Simulation summary

hydroxylated monoclinic ZrO2(-111) surface (4.5 bridging OH/nm²), surface Zr atom (bonded to 6 O, and to C of the adsorbate; 1.6 Å below the adsorbate-free surface's top heavy atom) beside intact adsorbed CO, surface coverage 0.75 nm⁻²
functional: r²SCAN+rVV10
shortest Zr–O bond length: 2.01 Å
longest Zr–O bond length: 2.32 Å
Zr–C bond length to the adsorbate: 2.60 Å